Calculated properties

formula; symmetry; case; theory; result
GeO6SnZn2; R3, no. 146; -; mBJ; CBM effective mass 0.31 m_e
hafnium zirconium niobium nitride HfZrNbN3; I4mm, no. 107; +2% biaxial strain in (110), no Poisson relaxation; DFT-PBEsol; "total energy per atom referenced to zero strain 18.50 meV per atom; avg. in-plane stress (+ = tension) 12.77 GPa"